{"compound": "cyclo[CH(O)CHCHCHCHCH](ads) + O(ads) → cyclo[CCHCHCH(O)CHCH](ads) + OH(ads) on Ir(100)", "method": "RPBE//rev-vdW-DF2", "remark": "not checked against measurements", "reaction energy (each species adsorbed separately) [eV]": -0.08}
{"compound": "amorphous InGaZnO_x (In/Ga/Zn molar ratio 3/1/1)", "system": "O atom (of a hydroxyl; neighbours Ga at 2.07 Å (which has 5 O), Ga at 2.23 Å (6 O), In at 2.26 Å (6 O); H at 0.984 Å; 0.98 Å from the defect) at interstitial H (charge -1; as a hydroxyl; nearest metals Ga at 2.5 Å, In at 2.7 Å, Ga at 2.7 Å, In at 2.9 Å and Ga at 3.1 Å)", "method": "HSE06 on r2SCAN geometries", "remark": "such values missed their lab check; a learned potential made the glass; it may ionize in a larger cell; metals trap two of the electrons, and in HSE06 such forms are almost never as stable as charge +1; includes a lasting rearrangement of the glass", "quadrupole coupling C_Q of ¹⁷O [MHz]": -6.14, "field-gradient asymmetry η": 0.14}
{"compound": "hexagonal wurtzite Al0.67Sc0.33N(0001) slab between the Rh-terminated (001) surfaces of two RhAl electrodes shorted together", "system": "8 cation planes thick, ordered alloy with zigzag chains of the rarer cation, CsCl-type RhAl strained to fit the film, abrupt single-domain model, polarized from bottom to top, with one N moved from the film's outermost layer into the electrode at the bottom interface, one per 83 Å², neutral cell", "method": "PBEsol with a finer k-mesh on r2SCAN+rVV10 geometries", "remark": "not checked against measurements; the electrode is strained by up to 5.3%", "energy to move that N into the electrode [eV]": 3.30}
{"compound": "gas-phase dissociation AlH2(SMe)⁺ → AlH2 + SMe⁺ (rearranged)", "method": "ωB97M-V//ωB97X-D3(BJ)", "remark": "not checked against measurements", "dissociation energy at 0 K [eV]": 2.80}